DFT results

## B3PAsSb (Cm), neutral P-on-As antisite, 36-atom cell, from the pure elements
r2SCAN results
defect formation enthalpy ΔH_f: -0.6 eV

## tetragonal Pt-Ag-Zn compound Pt12AgZn3 (P4/mmm), neutral vacant Pt site (site 3 of 5), 32 atoms per supercell, pure elements as reference
r2SCAN+rVV10 results
defect formation enthalpy ΔH_f: 1.4 eV

## tetragonal Sr2Rh2GeSi (P4mm), neutral vacant Rh site, 24 atoms per supercell, pure elements as reference
SevenNet-l3i5 (machine-learned potential) results
remark: doubtful: it relaxed to a cell whose proportions differ from the given one's by over 8%
defect formation enthalpy ΔH_f: 2.1 eV

## hexagonal PdTe, neutral vacant Pd site, 32-atom simulation cell, Te-rich chemical potentials
r2SCAN results
defect formation enthalpy ΔH_f: -0.3 eV

## monoclinic In5Al2As6Sb (Cm), neutral In antisite on the Al site (next to 4 As), 28 atoms per supercell, pure elements as reference
LDA results
remark: doubtful: it includes the strain energy of another functional's geometry
defect formation enthalpy ΔH_f: 0.4 eV

## triclinic In5Ga2P6As (P1), neutral vacant Ga site (next to 2 As and 2 P), 28 atoms per supercell, pure elements as reference
r2SCAN results
defect formation enthalpy ΔH_f: 4.2 eV

## trigonal barium lanthanum selenide (BaLa2Se3) (P-3m1), neutral La antisite on the Ba site, 24 atoms per supercell, pure elements as reference
SG4 results
defect formation enthalpy ΔH_f: 0.2 eV

## TiMoCN (P3), neutral N vacancy, 36-atom cell, from the pure elements
HSE06 results
remark: doubtful: it includes the strain energy of another functional's geometry
defect formation enthalpy ΔH_f: 1.9 eV

## cubic palladium thallium hydride (Pd3TlH) (Pm-3m), neutral vacant Pd site, 40 atoms per supercell, pure elements as reference
r2SCAN results
defect formation enthalpy ΔH_f: 0.7 eV

## orthorhombic rubidium mercury fluoride (RbHg2F5) (Immm), neutral vacant Hg site, 32 atoms per supercell, pure elements as reference
r2SCAN results
defect formation enthalpy ΔH_f: 4.9 eV

## monoclinic PdTeSe (P21/m), neutral vacant Se site, 48 atoms per supercell, pure elements as reference
PBEsol results
defect formation enthalpy ΔH_f: 1.2 eV

## monoclinic rubidium potassium thallium chloride (RbKTl2Cl4) (P2/m), neutral Cl self-interstitial, 32 atoms per supercell, pure elements as reference
HSE06 results
defect formation enthalpy ΔH_f: 1.2 eV